formula; method; theoretical bandgap [eV]
α-thorium tetrachloride; r2SCAN; 4.16